Computed values

compound & space group & case & theory & remark & result & lab value \\
\hline
MgZnO$_2$ & P3m1 & +1.2% uniaxial strain along [0001] & GW (G0W0@PBE) & - & computed energy gap 3.4 eV & Mg0.5Zn0.5O (alloy): band gap = 4.5 eV (film, metastable solid solution) \\
Mo$_4$SSe$_7$ & Pm & +3% biaxial strain in the (001) plane, other dimensions held & r2SCAN+rVV10 & - & computed energy gap 0.5 eV & - \\
HfZrO$_4$ & Pmmn & -1% biaxial strain in the (001) plane & PBEsol & without LO-TO splitting & highest Γ-point phonon frequency 685 cm^-1 & - \\
Zr2WVN4 & Cm & - & PBEsol & - & volume per atom 11 Å³ per atom & - \\
CrNbN$_2$ & P3m1 & - & PBE & - & net magnetization 0.3 μ_B/atom & - \\
Pb6S3SeTe2 & P2/m & +1.5% biaxial strain in the (001) plane & PET-OMat-S (machine-learned potential) & - & strain-induced change in total energy 2.419 meV per atom; mean in-plane normal stress in the tension-positive convention 0.841 GPa & - \\
TaW2MoS8 & P3m1 & -1.5% uniaxial strain along [1-100] & PBE+D3(BJ) & - & DOS within ~0.4 eV of E$_F$ 0.173 states/eV per atom; strain-induced change in total energy 2.934 meV per atom; σ (uniaxial, tension positive) -3.361 GPa & - \\
PtNi$_3$GeSi$_3$ & Pm & - & PET-OMat-S (machine-learned potential) & - & B$_0$ 157 GPa & - \\